{"formula": "USeTe", "sg": "Pnma", "case": "neutral U vacancy, 24-atom cell", "xc": "PBEsol", "density of states within about 0.4 eV of the Fermi energy [states/eV per atom]": 1.855, "spin polarization near E_F [%]": 84.03, "net spin magnetic moment per cell [μB]": 10.66, "largest local magnetic moment (spin contribution) [μB]": 1.624}
{"formula": "AgCu₇", "sg": "Cmmm", "case": "Ag(Cu)× center (site 3 of 3), 32-atom cell", "xc": "HSE12", "density of states within about 0.4 eV of the Fermi energy [states/eV per atom]": 0.203}